Crystal  Symmetry  Case  Functional  Ionization potential [eV]
TaVO5  Pnma  (100) surface, ending in O over V, from the bulk band edges  hybrid DFT (HSE06)  9.48